DFT results

Within DFT-r2SCAN, KNbO3 in P4mm (+2% uniaxial strain along [001], other dimensions held) is found to have a mean nearest-neighbor separation of 2.090 Å, a minimum first-shell coordination distance d_min of Nb of 1.831 Å and a maximum first-shell bond length around niobium of 2.358 Å.
Within DFT-r2SCAN, Mo5NbRh2 in #115 (keeping the Ta5NbRh2 lattice) is found to have a mean nearest-neighbor separation of 2.629 Å and a mean distance d_avg of the 14 nearest atoms from the Mo site of 2.987 Å.
cuprite (Cu2O) (biaxially strained by +3% in the (111) plane, cell otherwise fixed) was studied in DFT-r2SCAN, where its mean nearest-neighbor separation equals 1.879 Å, its minimum first-shell coordination distance d_min of Cu equals 1.875 Å and its maximum first-shell bond length around copper equals 1.883 Å.
L21 MnFe2Si (sheared by +1.2% between the [110] and [001] axes) was studied in DFT-r2SCAN, where its mean nearest-neighbor separation equals 2.388 Å, its minimum first-shell coordination distance d_min of Mn equals 2.391 Å and its maximum first-shell bond length around manganese equals 2.413 Å.
Within DFT-r2SCAN, TaRu2Cu in #225 (keeping the TaRu2Al lattice) is found to have a mean nearest-neighbor separation of 2.661 Å and a mean distance d_avg of the 8 nearest atoms from the Cu site of 2.661 Å.
Within DFT-r2SCAN, TiRhPtAu in #47 (keeping the ZrRhPtAu lattice) is found to have a mean nearest-neighbor separation of 2.794 Å and a mean distance d_avg of the 12 nearest atoms from the Ti site of 2.854 Å.
CdZn6S7 in #160 (sheared by +5.4% between the [11-20] and [0001] axes) was studied in DFT-HSE06, where its mean nearest-neighbor separation equals 2.358 Å, its minimum first-shell coordination distance d_min of S equals 2.343 Å and its maximum first-shell bond length around sulfur equals 2.538 Å.
Within DFT-r2SCAN, CuHf2As3 in #115 (keeping the CuHf2Sb3 lattice) is found to have a mean nearest-neighbor separation of 2.828 Å and a mean radius of the first coordination shell around the arsenic site of 2.907 Å.
NbW3Ti2C3 in P3m1 (on the lattice of NbW3Mo2C3) was studied in DFT-r2SCAN, where its mean nearest-neighbor separation equals 2.129 Å and its mean distance d_avg of the 3 nearest atoms from the Ti site equals 2.125 Å.
Within DFT-r2SCAN, Hg3SSe2 in #156 (keeping the Cd3SSe2 lattice) is found to have a mean nearest-neighbor separation of 2.608 Å and a mean distance d_avg of the 4 nearest atoms from the Hg site of 2.621 Å.
Within DFT-HSE06, Al4TiGeO10 in #38 (keeping the Al4HfTiO10 lattice) is found to have a mean nearest-neighbor separation of 1.857 Å and a mean distance d_avg of the 6 nearest atoms from the Ge site of 1.945 Å.
Within DFT-r2SCAN, PbSiGe2 in #25 (keeping the SnSiGe2 lattice) is found to have a mean nearest-neighbor separation of 2.481 Å and a mean distance d_avg of the 4 nearest atoms from the Pb site of 2.621 Å.
Within DFT-r2SCAN, Cu3Sn in #194 (sheared by +0.75% between the [1-100] and [11-20] axes) is found to have a mean nearest-neighbor separation of 2.608 Å, a minimum first-shell coordination distance d_min of Sn of 2.721 Å and a maximum first-shell bond length around tin of 2.779 Å.
Within DFT-r2SCAN, Ga3Al3P2Sb4 in P3m1 (on the lattice of Ga3Al3As2Sb4) is found to have a mean nearest-neighbor separation of 2.544 Å and a mean distance d_avg of the 4 nearest atoms from the P site of 2.510 Å.
NaAgIn2S4 in #82 was studied in DFT-HSE06, where its mean nearest-neighbor separation equals 2.518 Å, its lattice parameter along the a axis equals 6.100 Å, its lattice parameter c equals 11.10 Å and its mean distance d_avg of the 4 nearest atoms from the In site equals 2.472 Å.
W5Al in #123 (keeping the Cr5Al lattice) was studied in DFT-r2SCAN, where its mean nearest-neighbor separation equals 2.571 Å and its mean radius of the first coordination shell around the tungsten site equals 2.695 Å.
Within DFT-r2SCAN, BaVPO6 in #149 (keeping the BaVAsO6 lattice) is found to have a mean nearest-neighbor separation of 1.867 Å and a mean distance d_avg of the 6 nearest atoms from the P site of 1.738 Å.
Within DFT-HSE06, Au3VTe4 in #215 (keeping the Ag3VTe4 lattice) is found to have a mean nearest-neighbor separation of 2.650 Å and a mean distance d_avg of the 4 nearest atoms from the Au site of 2.747 Å.
Within DFT-r2SCAN, Li2MgTiSe4 in P2/m (on the lattice of Li2MgZrSe4) is found to have a mean nearest-neighbor separation of 2.666 Å and a mean distance d_avg of the 6 nearest atoms from the Ti site of 2.619 Å.
Within DFT-HSE06, CdHg2ZnS4 in #8 (under uniaxial strain of -1.5% in the [100] direction, other dimensions fixed) is found to have a mean nearest-neighbor separation of 2.440 Å, a minimum first-shell coordination distance d_min of Cd of 2.511 Å and a maximum first-shell bond length around cadmium of 2.528 Å.
Within DFT-r2SCAN, GeSi2C2Sn in P3m1 (+1.8% shear strain between [1-100] and [11-20]) is found to have a mean nearest-neighbor separation of 2.053 Å, a minimum first-shell coordination distance d_min of Sn of 2.158 Å and a maximum first-shell bond length around tin of 2.219 Å.
Within DFT-r2SCAN, LaPt3Al2 in P6/mmm (+4.5% shear strain between [0001] and [11-20]) is found to have a mean nearest-neighbor separation of 2.645 Å, a minimum first-shell coordination distance d_min of Al of 2.515 Å and a maximum first-shell bond length around aluminum of 2.613 Å.
CsCaP in #129 (biaxially strained by +1% in the (001) plane, cell otherwise fixed) was studied in DFT-r2SCAN, where its mean nearest-neighbor separation equals 3.174 Å, its minimum first-shell coordination distance d_min of P equals 2.911 Å and its maximum first-shell bond length around phosphorus equals 2.911 Å.
NbVO5 in #31 (biaxially strained by +2.4% in the (001) plane, cell otherwise fixed) was studied in DFT-r2SCAN, where its mean nearest-neighbor separation equals 1.767 Å, its minimum first-shell coordination distance d_min of V equals 1.579 Å and its maximum first-shell bond length around vanadium equals 1.752 Å.
Within DFT-r2SCAN, AuPbAs in #156 (keeping the AuSnAs lattice) is found to have a mean nearest-neighbor separation of 2.659 Å and a mean distance d_avg of the 6 nearest atoms from the Pb site of 2.931 Å.
1T-VTe2 in #164 (biaxially strained by -4.5% in the (0001) plane, cell otherwise fixed) was studied in r2SCAN+D3(BJ), where its mean nearest-neighbor separation equals 2.667 Å, its minimum first-shell coordination distance d_min of Te equals 2.667 Å and its maximum first-shell bond length around tellurium equals 2.667 Å.
Within r2SCAN+D3(BJ), Zr3S2Se4 in R3 (+2% uniaxial strain along [0001], other dimensions held) is found to have a mean nearest-neighbor separation of 2.618 Å, a minimum first-shell coordination distance d_min of Se of 2.689 Å and a maximum first-shell bond length around selenium of 2.697 Å.
Within DFT-r2SCAN, Hf3ZrCN2 in #107 (keeping the Hf3NbCN2 lattice) is found to have a mean nearest-neighbor separation of 2.225 Å and a mean distance d_avg of the 5 nearest atoms from the Zr site of 2.248 Å.
Within DFT-r2SCAN, Ba6S5Te in #12 (sheared by +6.75% between the [001] and [010] axes) is found to have a mean nearest-neighbor separation of 3.156 Å, a minimum first-shell coordination distance d_min of S of 3.101 Å and a maximum first-shell bond length around sulfur of 3.366 Å.
Within DFT-r2SCAN, Zr3NbGa2N2 in #156 (keeping the Ti3NbGa2N2 lattice) is found to have a mean nearest-neighbor separation of 2.285 Å and a mean distance d_avg of the 3 nearest atoms from the Zr site of 2.161 Å.
CuSn2 in R-3m (on the lattice of AuSn2) was studied in DFT-PBEsol, where its mean nearest-neighbor separation equals 2.751 Å and its mean distance d_avg of the 8 nearest atoms from the Cu site equals 2.894 Å.
Within DFT-r2SCAN, FrNa2AsSe4 in I-42m (on the lattice of FrNa2AsS4) is found to have a mean nearest-neighbor separation of 2.572 Å and a mean radius of the first coordination shell around the selenium site of 2.298 Å.